* LaNi2Si2 [No. 129]: r2SCAN calculated band gap 0.00 eV
* Zr2CoGa3, (10-10) film, about 9 Å thick (on the ordered crystal's own axes), with Sn for the outermost Ga: r2SCAN calculated band gap 0.00 eV
* HfNi2Si2Ti [No. 115]: GW (G0W0@PBEsol) calculated band gap 1.08 eV
* CoScZr2, (100) surface slab, roughly 9 angstroms thick, using the ordered phase's crystallographic axes: HSE06 calculated band gap 0.00 eV
* Ag3Cu, (0001) surface slab, ~9 Å thick, outermost Ag replaced by Au: PBEsol calculated band gap 0.00 eV
* Ru3PtAl4 [R-3m], (11-20) surface, 8.4 Å film: HSE06 calculated band gap 0.00 eV
* MgRhSi2 [Cmcm], (010) surface, 4.5 Å film: HSE06 calculated band gap 0.00 eV
* Sb3Sc2Y, (100) surface slab, parent-cubic {110} orientation, thickness of about 8 Å, with replacement of the outermost yttrium by lutetium: HISS calculated band gap 0.00 eV
* Cd3SSe2(10-10) surface [No. 186], d_slab = 3.7 Å: HSEsol calculated band gap 2.61 eV
* Mn3Co2Te6 [R-3]: PBEsol+SOC calculated band gap 0.00 eV
* Nb4MnRuIr6 [C2/m]: HSE06 calculated band gap 0.00 eV
* AuC2CuV4 [No. 187]: HSE06 calculated band gap 0.00 eV
* BaCaZn, (100) surface slab, around 14 Å in thickness, indices relative to the ordered structure's axes, outermost Ca exchanged for Cd: HISS+SOC calculated band gap 0.00 eV
* As2K4Zn [No. 166]: HSE03 calculated band gap 1.27 eV
* Sc2FePt [P4/mmm], (110) surface, 9.0 Å film: PBEsol+SOC calculated band gap 0.00 eV
* CdHg4SSe4 [I-4m2], (100) surface, 8.6 Å film: LDA calculated band gap 0.67 eV
* CoFe3Ta2(10-10) surface [No. 194], d_slab = 8.1 Å: HSE06 calculated band gap 0.00 eV
* Ag2I4Te(100) surface [No. 87], d_slab = 8.0 Å: HSE06 calculated band gap 2.22 eV
* BaMnP2Se8(10-10) surface [No. 147], d_slab = 5.3 Å: HISS calculated band gap 0.22 eV
* Ti4Ge2SnPb [P2/m]: HSE06 calculated band gap 0.00 eV
* Pd5Se(100) surface [No. 12], d_slab = 7.7 Å: HSE06 calculated band gap 0.00 eV
* GaLa3O(010) surface [No. 12], d_slab = 8.7 Å: HISS calculated band gap 0.00 eV
* C2V2WZr [No. 51]: HSE06 calculated band gap 0.00 eV
* AgMg2Y [No. 44]: HSE06 calculated band gap 0.00 eV